First-principles data

Tm2AlGe3 (space group Pnma) was studied in r2SCAN meta-GGA, where its formation energy equals -0.68 eV per atom.
Within r²SCAN+U, Ca2CoMnO6 (space group R-3) is found to have a volume of 10.2 Å³ per atom.
Within DFT (PBEsol), Th2O2Te (space group I4/mmm) is found to have a volume of 20.1 Å³ per atom.
Ruddlesden-Popper barium orthoplumbate (space group I4/mmm) was studied in r²SCAN+rVV10, averaged at 300 K, where its mean hole mass equals 1.97 mₑ.
Within r2SCAN meta-GGA, PtZnAl (space group F-43m) is found to have a formation energy of -0.68 eV per atom.
YSc2Se3Cl3 (space group P2/c) was studied in r²SCAN+rVV10, where its volume equals 25.8 Å³ per atom.
Within r2SCAN meta-GGA, AgTcO3 (space group Pm-3m) is found to have a least plasma energy over polarisations of 3.98 eV, a share of sunlight that a flat surface absorbs of 53 % and a share of daylight that a film 20 nm thick passes of 40 %.
Ba2BiScO5 (space group I4mm) was studied in r²SCAN+rVV10, where its formation energy equals -2.81 eV per atom.
CaZnAsF (space group P4/nmm) was studied in r²SCAN+rVV10, where its magnetic moment equals 0.00 μB per atom.
Within r²SCAN+rVV10, NaLiF2 (space group R3m) (remark: without LO-TO splitting) is found to have a highest zone-center phonon of 671 cm⁻¹.
RaAl2F8 (space group I-42m) was studied in HSE06 hybrid DFT, where its calculated least direct gap equals 9.20 eV.
Within r²SCAN+rVV10, InNb6S8 (space group P-3) is found to have a highest plasma frequency of any direction of 4.42 eV and a difference between the highest and the lowest plasma frequency of 3.81 eV.